Computed values

[r2SCAN] low-density a-InGaZnO₄ model with ρ = 5.53 g·cm⁻³, O atom (bonded to 1 In, 1 Ga and 2 Zn; 3.62 Å from the defect) at interstitial H (charge +1; as a hydroxyl; nearest metals In at 2.5 Å, Zn at 2.6 Å, In at 2.6 Å, Zn at 2.7 Å and Ga at 2.9 Å) (remark: not checked against measurements; a learned potential made the glass; includes a lasting rearrangement of the glass; without the cell's charged background, about 0.2 eV higher per unit of positive charge; with the core hole its sign may differ): initial-state O 1s binding-energy shift (relative to its element's mean in the defect-free film) = 0.48 eV, initial-state O 1s binding-energy shift (relative to the same atom without the defect) = 0.07 eV
[r²SCAN+rVV10] a-SiO₂ with an OH site density of 4.1 sites/nm², reaction MoF6 → MoF5* + F* at a full inhibitor layer of butylphosphonic acid (bound by BuPO3H2 + OH* → PC4H10O3* + H2O; 3.4 per nm²), less one molecule per cell,, cell footprint 1.45 nm² (remark: an unconfirmed saddle; one patch of a glass that a learned potential made; the slab has a lower form): reacting Mo-O distance at the transition state = 2.30 Å, reacting F-Si distance at the transition state = 2.15 Å, reacting Mo-F distance at the transition state = 2.06 Å, reacting O-Si distance at the transition state = 1.82 Å